DFT results

r2SCAN gives a Ga atom (bonded to 4 O; 3.33 Å from the defect) at interstitial H (charge -1; as H on metal; nearest metals Zn at 1.6 Å, Ga at 1.7 Å, Zn at 3.0 Å, Zn at 3.2 Å and Ga at 3.3 Å) in a-InGaZnO$_{4}$ (remark: such values missed their lab check; a learned potential made the glass; usually not the lowest form at this charge) a NQCC C_Q for Ga-71 of 15.9 MHz and an asymmetry parameter of the nuclear quadrupole interaction of 0.64.